First-principles data

Calculations on Sc4ZrO in C2/c (+3% uniaxial strain along [100]) with DFT (PBEsol) yield a density of states within about 0.4 eV of the Fermi energy of 1.164 states/eV per atom, a strain energy per atom of 6.296 meV atom⁻¹ and a uniaxial tensile stress (negative in compression) of 3.506 GPa.
Calculations on stannite-type Cu<sub>2</sub>HgSnS<sub>4</sub> (under 8 GPa) with MS1 yield an onset of the high-absorption region (α ≥ 10/μm) of 1.556 eV, a reflectance R at λ = 589 nm of 27.54 %, a n at 589 nm of 2.863, an optical extinction coefficient at a wavelength of 589 nm of 0.939, a n at 193 nm of 2.139 and an optical extinction coefficient at a wavelength of 193 nm of 1.565.
Calculations on MnGa<sub>2</sub>SbO<sub>8</sub> in Cmmm with PBEsol+DMFT yield a calculated E<sub>g</sub> of 0.00 eV.
With GW (G0W0 from PBEsol), we obtain for NiAs-type BaO in P6<sub>3</sub>/mmc (-2.4% (11-20) biaxial strain, out-of-plane dimension fixed) a calculated E<sub>g</sub> of 3.70 eV. Measurements on unstrained BaO (rocksalt, Fm-3m) find a band gap of 4.0 eV.